Calculated properties

Compound  Symmetry  System  Functional  Result  measured
niobium disulfide  -  neutral sulfur-site vacancy in a sheet, 36-atom cell  LDA  density of states within about 0.4 eV of the Fermi level 0.386 states/eV per atom  -
Al2SeS  P-6m2  Hg substituting for Al (next to 1 Al and 3 S), 1 in 16  PET-OMat-S+D3(BJ) (machine-learned potential)  substitution energy 1.40 eV  -
Ni2AsI  P-6m2  (11-20)-oriented surface, 7.5 Å film  PBE  mean distance to the nearest neighbour 2.409 Å; distance between the film's outermost nuclei 6.334 Å; shortest distance between two atoms 2.299 Å  -
HAlSe2  Pnma  -  PBE+D3(BJ)  calculated widest gap near the Fermi level 2.142 eV; calculated gap between filled and empty levels 2.142 eV  -
Ta3CN2  Amm2  (010)-oriented surface, 18.3 Å film  PET-OMAD-S (machine-learned potential)  surface energy 3.18 J/m²  -
Bi3Te2Se  P3m1  neutral bismuth on the selenium site (3-fold site), 36-atom cell, from the pure elements  PET-OMat-S+D3(BJ) (machine-learned potential)  defect formation energy 0.73 eV  -
carbon  Fd-3m  (111)-oriented surface, 6.2 Å film, hydrogen-capped  HSE06@PBE  calculated band gap 3.67 eV  bulk C (diamond, Fd-3m): band gap = 5.3 eV (300 K)
Zn2SeTe  P3m1  -  r2SCANh  calculated band gap 1.50 eV  ZnSe0.5Te0.5 (alloy, F-43m): band gap = 2.12 eV